DFT results

When SiO₂ (P3₁21) (α-quartz prototype, biaxial tensile loading, ε_xx = ε_yy, σ_zz = 0, z ⊥ (0001)) is calculated with RPBE, the in-plane Cauchy stress (σ_1 + σ_2)/2 under 0.8% biaxial strain is 0.65 GPa, the in-plane Cauchy stress (σ_1 + σ_2)/2 under 2% biaxial strain is 1.92 GPa, the in-plane Cauchy stress (σ_1 + σ_2)/2 under 2.5% biaxial strain is 2.65 GPa, the in-plane Cauchy stress (σ_1 + σ_2)/2 under 3% biaxial strain is 3.38 GPa, the in-plane Cauchy stress (σ_1 + σ_2)/2 under 4% biaxial strain is 4.84 GPa and the in-plane Cauchy stress (σ_1 + σ_2)/2 under 6% biaxial strain is 7.70 GPa.
When NiAl (Pm3̄m) (under equibiaxial tensile strain in the (111) plane, relaxed along the normal) is calculated with RPBE (remark: past the first instability in r2SCAN), the in-plane Cauchy stress (σ_1 + σ_2)/2 under 10% biaxial strain is 21.3 GPa, the in-plane Cauchy stress (σ_1 + σ_2)/2 under 12% biaxial strain is 23.1 GPa, the in-plane Cauchy stress (σ_1 + σ_2)/2 under 14% biaxial strain is 24.3 GPa, the in-plane Cauchy stress (σ_1 + σ_2)/2 under 16% biaxial strain is 25.0 GPa, the in-plane Cauchy stress (σ_1 + σ_2)/2 under 18% biaxial strain is 25.2 GPa and the in-plane Cauchy stress (σ_1 + σ_2)/2 under 20% biaxial strain is 25.0 GPa.
When Rh (Fm3̄m) (under equibiaxial tensile strain in the (100) plane, relaxed along the normal) is calculated with RPBE, the in-plane Cauchy stress (σ_1 + σ_2)/2 under 0.8% biaxial strain is 3.15 GPa, the in-plane Cauchy stress (σ_1 + σ_2)/2 under 2% biaxial strain is 7.35 GPa, the in-plane Cauchy stress (σ_1 + σ_2)/2 under 4% biaxial strain is 13.0 GPa and the in-plane Cauchy stress (σ_1 + σ_2)/2 under 6% biaxial strain is 17.1 GPa.
We ran r²SCAN on AlN (P6₃mc) (hexagonal wurtzite, stretched by the same strain along both axes in (101̄0), thickness unconstrained) and found that its in-plane Cauchy stress (σ_1 + σ_2)/2 under 12% biaxial strain is 36.6 GPa, its in-plane Cauchy stress (σ_1 + σ_2)/2 under 14% biaxial strain is 39.3 GPa, its in-plane Cauchy stress (σ_1 + σ_2)/2 under 16% biaxial strain is 40.6 GPa, its in-plane Cauchy stress (σ_1 + σ_2)/2 under 18% biaxial strain is 40.6 GPa and its in-plane Cauchy stress (σ_1 + σ_2)/2 under 20% biaxial strain is 36.5 GPa.